Q: What does LAK give for W on Mo's site in a stack of monoclinic HfO2(010) between Mo(110) electrodes with 5.6 more O per nm² (in the electrode's outer plane at interface 1, at a site bonded to 9 Mo + 2 O, 9.4×10¹³ per cm²) (remark: one site in one model; only its sign was checked against measurements)?
A: The shift of the electron barrier (positive if the effective work function rises) is -0.03 eV.

Task: estimate the HSE06 hybrid DFT result for a Ti vacancy in a stack of monoclinic HfO2(010) between TiN(001) electrodes with 7.5 more O per nm² (4.4 Å inside the electrode from interface 1, at a site bonded to 6 N, 9.4×10¹³ per cm²) (remark: one site in one model; only its sign was checked against measurements).
Answer: shift of the electron barrier (positive if the effective work function rises) 0.03 eV

Q: What does r2SCAN meta-GGA give for Al in place of Ta in the a-SiO2 stack between TaN(001) electrodes, with an added 4.0 O/nm² (2.1 Å from the outermost atomic plane of the electrode at interface 1, coordinated by 5 N and 1 O, 8.0×10¹³ cm⁻²) (remark: one site in one model; the defect moves or rebonds away from this site; includes another atom's leaving its site; another form of the defect shifts it differently; only its sign was checked against measurements)?
A: The shift of the electron barrier (positive if the effective work function rises) is -1.29 eV.

Q: What does r2SCAN meta-GGA give for Al on Ti's site in a stack of amorphous ZrO2 between TiN(001) electrodes with 5.2 more O per nm² (in the electrode's outer plane at interface 1, at a site bonded to 5 N + 1 O, 8.6×10¹³ per cm²) (remark: one site in one model; another form of the defect shifts it differently; only its sign was checked against measurements)?
A: The shift of the electron barrier (positive if the effective work function rises) is 0.04 eV.

Task: estimate the r2SCAN meta-GGA result for the Ti_Si substitution in amorphous HfO2 and amorphous SiO2 stacked between TiN(001) electrodes with 1.7 more O atoms per nm² (2.8 Å from the electrode's outer plane at interface 2 (with the amorphous SiO2), at a site bonded to 4 O, 8.6×10¹³ per cm²) (remark: one site in one model; only its sign was checked against measurements).
Answer: shift of the electron barrier (positive if the effective work function rises) 0.10 eV

Q: What does DFT (PBEsol) give for Sr on Al's site in a stack of amorphous Al2O3 between Mo(110) electrodes with 6.2 more O per nm² (2.4 Å from the electrode's outer plane at interface 1, at a site bonded to 5 O, 8.9×10¹³ per cm²) (remark: one site in one model; only its sign was checked against measurements)?
A: The shift of the electron barrier (positive if the effective work function rises) is 0.30 eV.

Q: What does HSE06 hybrid DFT give for Ti on Hf's site in a stack of amorphous HfO2 between Ru(0001) electrodes (2.8 Å from the electrode's outer plane at interface 1, at a site bonded to 5 O + 3 Ru, 10.5×10¹³ per cm²) (remark: one site in one model; includes a wider rearrangement of the stack; another form of the defect shifts it differently; run without spin; only its sign was checked against measurements)?
A: The shift of the electron barrier (positive if the effective work function rises) is 0.18 eV.